bilayer of ZrSSe (Se-Zr-S from the bottom) on ZrS2 in AbC CaB stacking, atomic planes listed from the bottom, A/B/C for anions, layers strained to share one in-plane unit cell by rev-vdW-DF2 (remark: not checked against measurements) => Δφ (electrostatic potential in vacuum, above minus below) 69.8 mV